Simulation summary

Calculations on Ir3Hf5B in P6_3/mcm with DFT-PBEsol yield a magnetic moment of 0.00 Bohr magnetons per atom.
With DFT (r2SCAN), we obtain for Li4Mg24Zn8Hf3O40 in P1 a magnetic moment of 0.00 Bohr magnetons per atom.
Calculations on Sr3Ni4 in C2/m with r²SCAN+rVV10 (remark: the magnetic order is undecided) yield a magnetic moment of 0.13 Bohr magnetons per atom.
With DFT (r2SCAN), we obtain for Ni3Li2O6 in C2/m a magnetic moment of 0.00 Bohr magnetons per atom.
Calculations on protactinium(V) chloride in C2/c with r²SCAN+rVV10 yield a magnetic moment of 0.00 Bohr magnetons per atom.
Calculations on InAg47S24 in P2/m with r²SCANh yield a magnetic moment of 0.00 Bohr magnetons per atom.
Calculations on sulfur(VI) oxide in R-3c with r²SCAN+rVV10 yield a magnetic moment of 0.00 Bohr magnetons per atom.
Calculations on ZnLi2Rb3AsTe2 in Pmmn with HSE06+D3 yield a magnetic moment of 0.00 Bohr magnetons per atom.
Calculations on V4Pd2C3 in C2/m with DFT (LDA) yield a magnetic moment of 0.00 Bohr magnetons per atom.
With r²SCAN+rVV10, we obtain for GeSbTe in Imm2 a magnetic moment of 0.00 Bohr magnetons per atom.
Calculations on Be2Pd3I in I4/mmm with DFT (r2SCAN) yield a magnetic moment of 0.00 Bohr magnetons per atom.
With r²SCAN+rVV10, we obtain for AgTa4Se2 in P-4m2 a magnetic moment of 0.00 Bohr magnetons per atom.
With hybrid DFT (HSE06), we obtain for GeWO4 in Cmmm a magnetic moment of 0.00 Bohr magnetons per atom.
Calculations on Cd12Hg5PbSe6S12 in Cm with r²SCAN+rVV10 yield a magnetic moment of 0.00 Bohr magnetons per atom.
Calculations on Hf4Te3 in I4/mmm with r²SCAN+rVV10 yield a magnetic moment of 0.00 Bohr magnetons per atom.
With HSE06+D3, we obtain for AlRbTe2 in I-42d a magnetic moment of 0.00 Bohr magnetons per atom.